## Sc3Ir2In3 in P-62m, (10-10) surface, 6.4 Å film
r2SCAN+D3(BJ)-ATM+SOC results
near-Fermi-level density of states (DOS, window half-width ≈ 0.2 eV): 0.755 states/eV per atom

## orthorhombic TaVWSi6 in Fmm2, #42
WC results
near-Fermi-level density of states (DOS, window half-width ≈ 0.2 eV): 0.304 states/eV per atom

## Ti5Nb2 in C2/c, (001) surface, 8.0 Å film
hybrid DFT (HSE06) results
near-Fermi-level density of states (DOS, window half-width ≈ 0.2 eV): 0.848 states/eV per atom

## trigonal PdAg5Sn2(11-20) slab in P3m1, #156, 4.6 Å slab
hybrid DFT (HSE06) results
near-Fermi-level density of states (DOS, window half-width ≈ 0.2 eV): 0.276 states/eV per atom

## tetragonal Mg3HfAu4 in P4/mmm, #123
HISS results
near-Fermi-level density of states (DOS, window half-width ≈ 0.2 eV): 0.358 states/eV per atom

## Ca2Ir2InSn3 in Cm, (010) surface, 10.8 Å film
hybrid DFT (HSE06) results
near-Fermi-level density of states (DOS, window half-width ≈ 0.2 eV): 0.465 states/eV per atom

## tetragonal BaZn2Sb2(100) slab in P4/nmm, #129, 5.0 Å slab
DFT-PBEsol results
remark: doubtful
near-Fermi-level density of states (DOS, window half-width ≈ 0.2 eV): 0.378 states/eV per atom

## MgYAuCu, (110) thin film, roughly 7 Å in thickness, outermost Au sites occupied by Ag
HISS+SOC results
remark: doubtful
near-Fermi-level density of states (DOS, window half-width ≈ 0.2 eV): 0.431 states/eV per atom

## rhombohedral AuSn2Bi(11-20) slab in R3m, #160, 6.4 Å slab
DFT (r2SCAN) results
remark: doubtful
near-Fermi-level density of states (DOS, window half-width ≈ 0.2 eV): 0.458 states/eV per atom

## tetragonal BaMgAg(100) slab in P4/nmm, #129, 4.7 Å slab
r2SCAN+SOC results
remark: doubtful: this method may have relaxed the cell to another structure than the given one
near-Fermi-level density of states (DOS, window half-width ≈ 0.2 eV): 0.869 states/eV per atom

## tetragonal CoPt8(110) slab in I4/mmm, #139, 5.8 Å slab
GAM results
near-Fermi-level density of states (DOS, window half-width ≈ 0.2 eV): 1.506 states/eV per atom
electron spin polarization in an energy window around EF: -28.90 %
max. atomic spin moment ms: 2.250 μ_B

## orthorhombic NbRhNi(010) slab in Amm2, #38, 7.2 Å slab
HSEsol results
near-Fermi-level density of states (DOS, window half-width ≈ 0.2 eV): 0.650 states/eV per atom

## tetragonal TiMoSn(110) slab in I4/mmm, #139, 6.7 Å slab
DFT (r2SCAN) results
near-Fermi-level density of states (DOS, window half-width ≈ 0.2 eV): 0.988 states/eV per atom

## orthorhombic Y6In5Ga(010) slab in Cmmm, #65, 15.6 Å slab
hybrid DFT (HSE06) results
near-Fermi-level density of states (DOS, window half-width ≈ 0.2 eV): 0.503 states/eV per atom

## rhombohedral Co2Pd2Ni(11-20) slab in R3m, #160, 3.9 Å slab
HSE12s results
remark: doubtful: the run may have ended in a false, metastable or unconverged electronic or spin state
near-Fermi-level density of states (DOS, window half-width ≈ 0.2 eV): 0.225 states/eV per atom
electron spin polarization in an energy window around EF: 31.79 %
max. atomic spin moment ms: 2.340 μ_B

## monoclinic ZrSnS2Te2 in Pm, #6, atomically thin sheet, 5-layer-thick film
SOGGA results
near-Fermi-level density of states (DOS, window half-width ≈ 0.2 eV): 0.261 states/eV per atom

## monoclinic Hf3ZrS4Te4 in Pm, #6, atomically thin sheet, 1-layer
rev-vdW-DF2 results
near-Fermi-level density of states (DOS, window half-width ≈ 0.2 eV): 0.135 states/eV per atom

## monoclinic PdAgF4(001) slab in P21/c, #14, 8.4 Å slab
hybrid DFT (HSE06) results
remark: doubtful: a missing or small moment may come from starting with too little spin, or none
near-Fermi-level density of states (DOS, window half-width ≈ 0.2 eV): 0.430 states/eV per atom

## tetragonal TaRu3Al2 in P4/mmm, #123
mBEEF results
near-Fermi-level density of states (DOS, window half-width ≈ 0.2 eV): 0.307 states/eV per atom

## tetragonal Ag8In(100) slab in I4/mmm, #139, 17.3 Å slab
DFT-PBEsol results
remark: doubtful
near-Fermi-level density of states (DOS, window half-width ≈ 0.2 eV): 0.261 states/eV per atom

## tetragonal LaPd6Te2(100) slab in I4mm, #107, 6.2 Å slab
hybrid DFT (HSE06) results
near-Fermi-level density of states (DOS, window half-width ≈ 0.2 eV): 0.412 states/eV per atom

## monoclinic Ca3Ga2Ge4(010) slab in C2/m, #12, 8.2 Å slab
DFT (r2SCAN) results
remark: doubtful: the cells may differ in a second way, such as a distortion that only some of them made, so their differences needn't come from the stated change
near-Fermi-level density of states (DOS, window half-width ≈ 0.2 eV): 0.240 states/eV per atom

## tetragonal NbRu3(100) slab in I4/mmm, #139, 3.8 Å slab
SOGGA results
near-Fermi-level density of states (DOS, window half-width ≈ 0.2 eV): 1.729 states/eV per atom

## hexagonal Sc2InSe(11-20) slab in P63/mmc, #194, 7.3 Å slab
hybrid DFT (HSE06) results
near-Fermi-level density of states (DOS, window half-width ≈ 0.2 eV): 0.610 states/eV per atom